Calculated properties

[r2SCAN] CoHf3S6 (R-3): net magnetic moment μ = 0.18 μB/atom